First-principles data

## MgNiP in P-6m2
HSE06 results
remark: doubtful: it includes the strain energy of another functional's geometry
ΔE_f: -0.6 eV/atom

## LiLaAg2P2 in P-3m1
HSE06 results
ΔE_f: -0.8 eV/atom

## BaHfN2O8 in C2/m
r2SCAN+D3(BJ) results
remark: doubtful: it includes the strain energy of another functional's geometry
ΔE_f: -1.4 eV/atom

## BaCaLa2O5 in Immm
r2SCAN results
ΔE_f: -3.3 eV/atom

## Ca2La2AlGa3Si4 in Cm
HSE06 results
ΔE_f: -0.6 eV/atom

## Y6WO12 in R-3
BEEF-vdW results
ΔE_f: -3.4 eV/atom
measured: formation enthalpy -6694 kJ/mol

## Cu6In2N in Fm-3m
LDA results
ΔE_f: 0.2 eV/atom

## In2Al3P2Sb3 in R3m
HSE06 results
ΔE_f: -0.3 eV/atom

## InAl2Ga3N6 in P1
r2SCAN results
ΔE_f: -0.9 eV/atom

## Cs2Li2SSe in P4mm
optB88-vdW results
ΔE_f: -1.4 eV/atom

## Sc4AuCu3 in P4/mmm
BEEF-vdW results
remark: doubtful: it includes the strain energy of another functional's geometry
ΔE_f: -0.4 eV/atom

## In3Ga2P3As2 in Imm2
HSE06 results
remark: doubtful: it includes the strain energy of another functional's geometry
ΔE_f: -0.4 eV/atom

## Ag4RhNi in I422
optB86b-vdW results
ΔE_f: 0.3 eV/atom

## Mg2AsH in R-3m
SCAN results
ΔE_f: -0.5 eV/atom

## AuCuAg in P3m1
r2SCAN results
ΔE_f: 0.0 eV/atom

## ZrNiSi in Pnma
PBEsol results
ΔE_f: -1.0 eV/atom

## PdTeSe in P3m1
optB86b-vdW results
ΔE_f: -0.3 eV/atom

## Li2CuAs in F-43m
PBEsol results
ΔE_f: -0.5 eV/atom

## PbSnSeTe in P2/m
GAM results
ΔE_f: -0.3 eV/atom

## α-As2Te3
r2SCAN+D3(BJ) results
ΔE_f: 0.0 eV/atom
measured: formation enthalpy -37.7 kJ/mol (monoclinic, 298.15 K)

## Pb7Se6Te in R3m
rev-vdW-DF2 results
remark: doubtful: it includes the strain energy of another functional's geometry
ΔE_f: -0.3 eV/atom

## Sn3Ge3SiC in Pm
optB86b-vdW results
remark: doubtful: it includes the strain energy of another functional's geometry
ΔE_f: 0.4 eV/atom

## Ba3AsBr3 in Pm-3m
PBEsol results
ΔE_f: -2.0 eV/atom

## K3NaH2O2Cl2 in Pm
HSE06 results
remark: doubtful: it includes the strain energy of another functional's geometry
ΔE_f: -1.6 eV/atom